Computed values

Compound, Symmetry, Method, Result
PbZrO3, "P21/c, no. 14", hybrid DFT (HSE06), "calculated smallest direct band-gap energy E_g,dir 4.10 eV; bandgap calculated with spin–orbit coupling (SOC) 3.81 eV; calculated direct gap E_g,dir with spin-orbit coupling included 3.92 eV"
Y2CuO4, "Cmce, no. 64", hybrid DFT (HSE06), "calculated smallest direct band-gap energy E_g,dir 3.43 eV"
Ni2V2O7, "P21/c, no. 14", hybrid DFT (HSE06), "calculated smallest direct band-gap energy E_g,dir 3.84 eV"
SrNb4O11, P6322, GW (G₀W₀@r²SCAN), "calculated smallest direct band-gap energy E_g,dir 4.43 eV; renormalisation factor Z at the valence-band maximum 0.75; Z(CBM) 0.78; bandgap calculated with spin–orbit coupling (SOC) 4.23 eV; calculated direct gap E_g,dir with spin-orbit coupling included 4.39 eV"
SrCo6O11, P63/mmc, hybrid DFT (HSE06), "calculated smallest direct band-gap energy E_g,dir 1.28 eV"
Ca2AgWO6, "P21/c, no. 14", DFT (r2SCAN), "calculated smallest direct band-gap energy E_g,dir 0.43 eV; bandgap calculated with spin–orbit coupling (SOC) 0.34 eV"
Pu(HF2)F2, "Cmcm, no. 63", hybrid DFT (HSE06), "calculated smallest direct band-gap energy E_g,dir 3.54 eV"
Li4Sr3As4, "Immm, no. 71", hybrid DFT (HSE06), "calculated smallest direct band-gap energy E_g,dir 0.55 eV; bandgap calculated with spin–orbit coupling (SOC) 0.28 eV; calculated direct gap E_g,dir with spin-orbit coupling included 0.52 eV"